Computed values

## trigonal CaSn2Se3 (P-3m1)
DFT-PBEsol results
lowest optical-branch frequency at the BZ center (negative for an imaginary mode): 54.60 cm-1
onset of the high-absorption region (α ≥ 10/μm): 1.575 eV
reflectance R at λ = 589 nm: 46.94 %
absorption index k at 589 nm: 1.092
n(193 nm): 0.970
absorption index k at 193 nm: 1.790